* HfRh (P4/mmm, #123), in the unit cell of TaRh: PET-OMat-S (machine-learned potential) shear modulus (Hill average) 30.99 GPa, Young's modulus (Hill average) 89.13 GPa, elastic constant C11 363.0 GPa, elastic constant C12 131.8 GPa, elastic constant C13 212.7 GPa, elastic constant C33 325.1 GPa